Calculated properties

PBEsol + dilute-defect thermodynamics predicts that the Re_Al defect in Al6Re in Cmcm, #63 (site symmetry m.., multiplicity 8) (remark: not checked against measurements) has an Arrhenius formation energy at 300 °C at exact stoichiometry of 1.81 eV, an apparent defect formation energy at 300 °C, 0.2 at.% excess Al of 3.07 eV and an apparent defect formation energy at 300 °C, 0.2 at.% excess Re of 0.00 eV.